* Sr3Mg2Li2As4 in P-3m1: r²SCAN+rVV10 ΔEf -1.19 eV per atom
* C₂H₆Zn in P2₁/c: rVV10 (remark: doubtful) harmonic average of the effective mass of holes over crystal directions 1.974 m_0
* Cd2Pb2S2SeTe in Amm2: r²SCAN ΔEf -0.54 eV per atom
* Cs₂IrF₆ in P3̄m1: r²SCAN Voigt–Reuss–Hill shear modulus 11.25 GPa, Hill Young's modulus EH 29.44 GPa, elastic constant C11 45.86 GPa, elastic constant C12 22.62 GPa, elastic constant C13 16.82 GPa, elastic constant C33 31.79 GPa
* Pb₂Zn₃S₅ in R3m: GGA-PBEsol mean atomic volume 24.1 A^3/atom
* TiNbC in P3m1, ordered P3m1 structure with 50% unlike-atom pairs: r²SCAN volumetric mass density 6.248 g/cc, mean nearest-neighbor separation 2.152 angstrom
* Sr₃Sc₂O₅Te in P4/mmm: SCAN (remark: doubtful: it includes the strain energy of another functional's geometry) ΔEf -3.27 eV per atom
* MnCr₆Al₆ in Immm, constrained to the MnCr₆Ga₆ lattice: r²SCAN mean nearest-neighbor separation 2.532 angstrom, average Al-site bond length (first coordination sphere) 2.703 angstrom